Computed values

Crystal	Symmetry	Case	Functional	Result
ordered PbHf0.25Ti0.75O4	P2/c, monoclinic	-	r2SCAN+rVV10	volume per atom 11.9 Å³/atom
Ba3BiAs3	P2_13, cubic	-	HSE	computed direct gap Eg^dir 1.58 eV
Ag7CmV7MoO8F32	P1, triclinic	-	r²SCAN	volume per atom 13.1 Å³/atom
NaSr2Ir6B6	Fddd, orthorhombic	-	r²SCAN	volume per atom 15.0 Å³/atom
K4Hg2PoSe	R-3m, rhombohedral	-	HSE	computed band gap 2.11 eV
ordered K0.5Li0.5DyMo2O8	C2/c, monoclinic	-	r2SCAN+rVV10	volume per atom 12.8 Å³/atom
AgCu3TiS4	P-43m, cubic	-	HSE	volume per atom 19.2 Å³/atom
Hf5Hg3N3	R3m	-	r²SCAN	incompressibility 158 GPa
(010)-oriented Bi5Ti2Ta15Nb2O54 surface	P1, triclinic	-	r²SCAN	γ_surf 1.10 J/m2
Ru2Se3S	P21	interstitial H	the study of a defect (r2SCAN+rVV10, against HSE06's band edges)	E_f(defect) at EF = (EV + EC)/2 for the most favorable chemical potentials 1.12 eV; formation energy of interstitial H⁺ with the Fermi level at the valence band maximum 0.48 eV
(110)-oriented ZnInGaS4 surface	I-4, tetragonal	-	the study of adsorption in HSE06 (starting from r2SCAN+rVV10's structures)	DFT-HSE06 adsorption energy of atomic hydrogen 0.41 eV
ordered Cd0.25Zn0.75Te	I-42m, tetragonal	-	r2SCAN+rVV10	heat of formation -0.52 eV atom⁻¹
CaCdFeAlO5	P2_12_12_1, orthorhombic	-	r²SCAN	magnetic moment per atom 0.00 μ_B/atom
K4Ti9Sb6Te6	Pm, monoclinic	-	r2SCAN+rVV10	volume per atom 27.1 Å³/atom
IrSn2	Cmce, orthorhombic	-	r²SCAN	shear elastic modulus 61 GPa; Young's modulus (Y) 160 GPa
(10-12)-oriented Zr2W3Re surface	P6_3/mmc, hexagonal	-	r²SCAN	γ_surf 3.13 J/m2